First-principles data

When the (001) surface of Gd2S3-type Y2O3 (Pnma) (6.4 Å film) is calculated with DFT (r2SCAN), the conduction band minimum below the vacuum level is 3.48 eV. When Y2O3 (Ia-3) is measured, the electron affinity is 1.84 eV.
We ran DFT (r2SCAN) on SrCaIr₂In₈ intermetallic (Pmm2, #25) and found that its average distance between Ca and its 13 nearest neighbours is 3.471 Å.